Calculated properties

[ωB97X-D3(BJ)] gaseous AuCl(N2), name: chloro(dinitrogen)gold: Au-Cl internuclear distance = 2.223 Å, centre-to-ligand Au–N distance = 2.002 Å, θ_Cl-Au-N = 180 deg
[HSE06 on r²SCAN geometries] amorphous form of InGaZnO4, In atom (bonded to 5 O; 3.41 Å from the defect) at an O vacancy (charge 0; the missing O was bonded to 1 Ga and 3 Zn; nearest metals Zn at 1.7 Å, Zn at 1.8 Å, Ga at 1.8 Å, Zn at 2.6 Å and In at 3.4 Å) (remark: such values missed their lab check, which had only other elements; a learned potential made the glass): ¹¹⁵In C_Q = -112 MHz
[transition-state theory on PBEsol with r²SCAN+rVV10's prefactor] a single W adatom on one layer of pseudomorphic Mo on W(110) (remark: not checked against measurements; the added element's arrangement is assumed): hopping rate per path in the easiest direction at 25 °C = 0.35 s⁻¹, hopping rate per path in the easiest direction at 100 °C = 120 s⁻¹, hopping rate per path in the easiest direction at 250 °C = 95000 s⁻¹, hopping rate per path in the easiest direction at 400 °C = 3.8e+06 s⁻¹
[r²SCAN+rVV10//rev-vdW-DF2] an adlayer of NH on Al-terminated NiAl(100), 1.0 nm² cell (remark: not checked against measurements; the surface itself rearranges; lies above a mixture of thinner and denser layers in rev-vdW-DF2): mean formation energy per adsorbate at 4.0 per nm², against NH3(g) and H2(g) = -1.25 eV
[RPBE//rev-vdW-DF2] CH2CHCH2 adsorbed on Co/Si-terminated CoSi(100) precovered with 13.7 Si per nm², 1.17 nm² cell (remark: the same calculation in rev-vdW-DF2 missed its lab check on clean surfaces; the surface itself rearranges; the layer rearranges into a higher form than its reference, and a lower one may exist): energy of formation from CH4(g) and H2(g) = 2.63 eV, E_ads − E_ads(clean surface), positive if weaker = -0.27 eV
[HSE06 on r²SCAN geometries] amorphous form of In2O3, In atom (neighbours O at 2.05, 2.15, 2.15, 2.16 and 2.33 Å; nearest metal In at 3.16 Å; 2.83 Å from the defect) at an O vacancy (charge +2; the missing O was bonded to 3 In; nearest metals In at 2.5 Å, In at 2.7 Å, In at 2.8 Å, In at 2.9 Å and In at 3.6 Å) (remark: such values missed their lab check, which had only other elements; a learned potential made the glass): ¹¹⁵In C_Q = 399 MHz, quadrupolar asymmetry parameter ηQ = 0.51
[ωB97X-D3(BJ)] reactant complex of the gas-phase reaction Mo(cyclo[CH2CHCHCHCHCHCH])(CO)2 + SiH3NHSiH3 → MoH(cyclo[CH2CHCHCHCHCHCH])(N(SiH3)2)(CO)2, singlet; second reactant: a molecular model of an imide bridge; surface modeled: silicon nitride: ΔS(298 K, 1 bar) relative to separated reactants = -205.8 J/(mol K), d(Mo–Si) of the additional bond between the reactants = 2.51 Å, Mayer bond order (MBO) of the additional Mo–Si bond linking the reactants = 0.68, d(Mo–H) of the additional bond between the reactants = 1.72 Å, Mayer bond order (MBO) of the additional Mo–H bond linking the reactants = 0.55, Hirshfeld group charge Q of the atoms originating from the first reactant = 0.24 e
[r²SCAN with HSE06 band edges] diamond cubic silicon, C in an interstitial position (remark: a lower state may be missing): E_ZPL (electron capture, initial charge +1) = 0.69 eV, relaxation energy for electron capture in charge state +1 = 0.14 eV, average phonon energy for electron capture in charge state +1 = 53 meV, lower-bound Huang-Rhys factor for capture of an electron by the defect with charge +1 = 2.6, classical barrier for nonradiative electron capture in the +1 charge state = 0.58 eV, full width at half maximum of the emission band at 300 K for electron capture at charge +1 = 0.23 eV